Na3FeO4 (C2/c) was studied in r2SCAN+U, where its D_calc equals 3.60 g/cm³. Within r2SCAN meta-GGA, LiNi2SbO6 (R3) is found to have a mean atomic volume of 9.9 Å³/atom. Mg2NI (I-42d, tetragonal) was studied in r2SCAN meta-GGA, where its E_f equals -0.89 eV per atom. Within r2SCAN+U, potassium tungsten oxide (K2W4O13) (Fmm2, orthorhombic) is found to have a magnetic moment per atom of 0.00 μB/atom. Pt2SeI2 (I-4m2, tetragonal) was studied in r2SCAN+D4, where its magnetic moment per atom equals 0.00 μB/atom. Sr7V2H2O9 (Immm, orthorhombic) was studied in r2SCAN meta-GGA, where its E_f equals -2.64 eV per atom. Within r2SCAN+rVV10, rubidium bromide (Rb7Br9) (P2/m, monoclinic) is found to have a mean atomic volume of 35.4 Å³/atom. Within r2SCAN+rVV10, copper magnesium gallium sulfide (CuMg2GaS4) (Pc, monoclinic) is found to have an E_f of -1.16 eV per atom.